{"compound": "MgV4AlC2", "space_group": "P-6m2", "system": "Pb substituting for Al, 1 in 4", "method": "r²SCAN+rVV10+SOC", "ΔE_sub [eV]": 1.5}
{"compound": "Ti2Ni3Cu3 intermetallic", "space_group": "R32, No. 155", "system": "(10-10)-oriented surface, d_slab = 9.8 Å", "method": "DFT-HSE06", "theoretical band-gap energy [eV]": 0.0}